DFT results

We ran GGA-PBEsol on Cs2HgSe2 (space group C2/m) (+2.4% biaxial strain in the (001) plane, other dimensions held) and found that its hole conductivity effective mass (directional harmonic mean) is 1.075 m_e, its energy relative to the unstrained structure is 3.940 meV per atom and its average of the two in-plane principal stresses (tension taken as positive) is 0.674 GPa.